Simulation summary

transition-state theory on optB88-vdW//r²SCAN+rVV10 predicts that the reaction [C6H6N]* + MoCl5 → Cl* + [C6H6N]MoCl4* at a full inhibitor layer of aniline (bound by aniline + OH* → C6H6N* + H2O; 3.9 per nm²) on amorphous Ta$_{2}$O$_{5}$ with 4.7 OH/nm² (1.27 nm² cell, gas at 10 Pa) (remark: not checked against measurements; from a constrained structure, not a true saddle; in the adsorbed product the ligand only bridges to the surface; its electronic state is in doubt; one patch of a glass that a learned potential made; the adsorbed precursor is ionized, so this holds only at about one per cell; the product can fall back, so it assumes a further step that takes 1 s; the slab has a lower form; the top may be a constrained point on the way into the layer; with estimated vibrations) has a log10 of the net rate per site in s⁻¹, ignoring competing reactions (250 °C) of -8.7, a log10 of the net rate per site in s⁻¹, ignoring competing reactions (400 °C) of -9.7 and a log10 of the net rate per site in s⁻¹, ignoring competing reactions (550 °C) of -10.3.
r²SCAN + harmonic transition-state theory predicts that $\mathrm{O_{i}}$ migration in Al$_{3}$Nb (space group No. 139) (in the fastest direction, within the (001) plane, under 1 bar each of H2O and H2, as if the solution stayed dilute and no compound formed) (remark: not checked against measurements) has a log10 of the permeability in atoms/(m s) (100 °C) of 2.9, a log10 of the permeability in atoms/(m s) (400 °C) of 10.6 and a log10 of the permeability in atoms/(m s) (800 °C) of 14.3.
transition-state theory on rev-vdW-DF2//r²SCAN+rVV10 gives the reaction Si-H* + HfCl4 → Si-Cl* + HfHCl3 on H-terminated Si$_{0.5}$Ge$_{0.5}$(100)-(2×1) (one H per dimer atom) (1.22 nm² cell, gas at 10 Pa) (remark: this method missed its lab check on sticking probabilities; one random arrangement of the alloy) a Arrhenius activation energy of the reaction from the adsorbed state (250 °C) of 1.07 eV, a log10 of the rate constant of the reaction from the adsorbed state in s⁻¹ (250 °C) of 1.8, a log10 of the reverse rate constant in s⁻¹ (250 °C) of 11.3 and a log10 of the reaction probability per collision (250 °C) of -11.3.
harmonic transition-state theory on RPBE//rev-vdW-DF2 predicts that SiFI(ads) → SiI(ads) + F(ads) on Ni-terminated δ-Ni$_{2}$Si(100) (axes b < a < c) (remark: a bond is so stretched that an adsorbate may be little more than its pieces) has a log10 of the backward rate constant in s⁻¹ (300 °C, per site at unit coverages) of 8.0.
rev-vdW-DF2 gives the reaction CoCp(CO)* → Co(CO)* + (Cp)* on Si-terminated CoSi2(111) a Co-C distance in the transition state (breaking bond) of 3.13 Å, a magnitude of the transition state's imaginary frequency (rigid slab) of 13 cm-1, a net Bader charge on the adsorbate in the transition state of -0.75 e and a zero-point correction to the forward barrier of 0.00 eV.
HSE06-D3(BJ)//r²SCAN+rVV10 gives a neutral Ga atom on Si's site in hydrogen-covered silicon (001)-2×1 surface with its in-plane lattice parameter changed by +3.0% (2.51 nm² cell) (remark: r2SCAN+rVV10 missed its lab check; its electronic state is in doubt) a segregation energy from the ninth atomic layer to the sixth atomic layer (negative if favourable) of 0.00 eV and a segregation energy from the ninth atomic layer to the top atomic layer, with that site's H gone to the gas as ½ H2 (negative if favourable) of -0.34 eV.
r²SCAN+rVV10//rev-vdW-DF2 gives *HCHO → *HCO + *H on theta-CuAl$_{2}$(001) (Al-terminated) (remark: the same calculation in rev-vdW-DF2 missed its lab check) an activation barrier from the adsorbed reactant of 1.66 eV and an energy of the transition state relative to the gas-phase reactant of -1.18 eV.
ωB97X-D3(BJ) gives gaseous In(NMe2)3 (name: tris(dimethylamido)indium) a Hirshfeld charge on the In atom of 0.66 e and a Hirshfeld charge on each dimethylamido ligand of -0.22 e.